First-principles data

Within optB88-vdW//rev-vdW-DF2, the reaction AlH2(Cp)* → AlH2* + (Cp)* on Al/Ir-terminated IrAl(110) (remark: this method puts whole depositions too far uphill; a bond is so stretched that an adsorbate may be little more than its pieces) is found to have a reaction energy E_rxn, non-interacting separate adsorbates of 0.17 eV.
Within rev-vdW-DF2, Ru(CH3C(CH)CHC(CH2)CH3)(EtCp) adsorbed on Ru(10-15) is found to have a shortest bond from adsorbate Ru to surface Ru of 2.54 Å, a nearest surface Ru distance from adsorbate C of 2.02 Å, a longest C–C bond in the adsorbed species of 1.53 Å, a maximum Ru-C bond length within the adsorbate of 2.50 Å and a Ru-H bond length of the adsorbed species of 1.97 Å.